Simulation summary

When CoNi2Pd in P4/mmm, No. 123 (-1% biaxial strain in the (001) plane) is calculated with EAM (force field), the volume per atom is 12.1 Å3/atom.

We ran DFT (PBEsol) on Zr3PtNiAgAl3 in P-6, No. 174 and found that its volume per atom is 17.1 Å3/atom.

When GaB2As2Sb in Imm2, No. 44 is calculated with r2SCAN+rVV10, the volume per atom is 17.7 Å3/atom.

When IrCuAl2 in Cmme, No. 67 (-0.8% uniaxial strain along [010]) is calculated with r2SCAN meta-GGA, the volume per atom is 13.2 Å3/atom.

When MoTi3S6Se2 in C2/m, No. 12 is calculated with r2SCAN meta-GGA, the volume per atom is 19.9 Å3/atom.

When RuIrCo6 in Pmm2, No. 25 is calculated with DFT (PBEsol), the volume per atom is 11.4 Å3/atom.

We ran r2SCAN meta-GGA on Ni5In3 in Cmmm, No. 65 (-1.6% biaxial strain in the (010) plane) and found that its volume per atom is 13.7 Å3/atom.

We ran r2SCAN+rVV10 on Hf2ZrSe5Te in P3m1, No. 156 and found that its volume per atom is 26.2 Å3/atom.